Q: What does DFT (r2SCAN) give for orthorhombic ordered SnS₀.₂₅Se₀.₇₅ (Cmmm)?
A: The E_f is -0.40 eV atom⁻¹.

Task: estimate the PET-OMat-S (machine-learned potential) result for orthorhombic TaTiHf₄ (Amm2).
Answer: E_f 0.16 eV atom⁻¹

Task: estimate the DFT-LDA result for W5RuNi2 (P-4m2) (remark: doubtful: it includes the strain energy of another functional's geometry).
Answer: E_f 0.09 eV atom⁻¹

Task: estimate the DFT (r2SCAN) result for Al4B3P7 (Imm2).
Answer: E_f -0.42 eV atom⁻¹

Task: estimate the vdW-DF-cx result for W2MoSe4Te2 (P-6m2) (remark: doubtful: it includes the strain energy of another functional's geometry).
Answer: E_f -0.36 eV atom⁻¹

Q: What does OFR2 give for hexagonal Al₆MnSi₂ (P-62m)?
A: The E_f is -0.02 eV atom⁻¹.

Q: What does MACE-MPA-0 (machine-learned potential) give for ThCu2As2 (P-3m1)?
A: The E_f is -0.62 eV atom⁻¹.

Q: What does PET-OMat-S (machine-learned potential) give for rhombohedral Li₆Pd (R-3m)?
A: The E_f is -0.17 eV atom⁻¹.

Task: estimate the BLYP result for orthorhombic NiIrCa (Imma).
Answer: E_f -0.56 eV atom⁻¹

Q: What does hybrid DFT (HSE06) give for CuAlSe2 (R3m) (remark: doubtful: it includes the strain energy of another functional's geometry)?
A: The E_f is -0.71 eV atom⁻¹.

Task: estimate the rev-vdW-DF2 result for trigonal Sn₃NbSe₆Te₂ (P3m1).
Answer: E_f -0.25 eV atom⁻¹

Q: What does DFT (r2SCAN) give for orthorhombic Zn₂Sn₅Se₃Te₄ (Imm2) (remark: doubtful: it includes the strain energy of another functional's geometry)?
A: The E_f is -0.27 eV atom⁻¹.